{"compound": "Ga2Cu2S3Te", "space_group": "P3m1", "method": "r2SCAN+D3(BJ)", "remark": "without LO-TO splitting", "highest phonon wavenumber at q = 0 (without LO–TO splitting) [cm-1]": 288}
{"compound": "GaAcSrO4", "space_group": "I4mm", "method": "SevenNet-0+D3(BJ) (machine-learned potential)", "lowest zone-center optical phonon frequency (negative if imaginary) [cm-1]": 93.24}